Calculated properties

HSE06 ΔSCF on r2SCAN+rVV10 geometries predicts that a Si atom (in a molecule with no bond to the surface; bonded to H, 2 O and C) of intact adsorbed SiHMe(OEt)2 on α-cristobalite SiO2(101) with 4.9 single silanols per nm² (coverage 0.61 per nm²) (remark: its lab check passed, but had no case like this) has a core-level Si 2p3/2 binding energy (from the vacuum level of the adsorbate-free surface, calibrated to one measured line) of 107.60 eV and a core-level Si 2p3/2 binding-energy shift (relative to the substrate's own line) of -1.09 eV. r2SCAN ΔSCF on r2SCAN+rVV10 geometries predicts that a surface Si atom (bonded to 3 Si, and to V of the adsorbate; 0.1 Å below the adsorbate-free surface's top heavy atom) beside the adsorbed product of the step Si-H* + VOCl3 → Si-VOCl2* + HCl on Si(100)-(2×1) with two H atoms per dimer, one at each end (coverage 0.85 per nm²) (remark: its lab check passed, but had no case like this; the product may have lower forms) has a core-level Si 2p3/2 binding energy (from the vacuum level of the adsorbate-free surface, calibrated to one measured line) of 103.88 eV, a core-level Si 2p3/2 binding-energy shift (relative to the substrate's own line) of 0.04 eV, an initial-state part of the Si 2p3/2 shift (relative to the substrate's own line) of 0.03 eV and a final-state (screening) part of the Si 2p3/2 shift (relative to the substrate's own line) of 0.01 eV.